Simulation summary

According to r2SCAN (on a learned potential's structures, which DFT didn't relax again where its forces were small, with any size correction from that potential's own relaxations), TaNaO2 in P63/mmc, no. 194 (ion: Cu, by: interstitial, directions: 1) has a copper interstitial migration energy along the most favorable pathway of 0.115 eV.